compound; symmetry; theory; hole mass (harmonic mean over directions) [m_e]; largest spin moment on one atom [μB]
silver sodium manganese telluride AgNaMnTe2; F222; PBEsol; 0.497; 3.938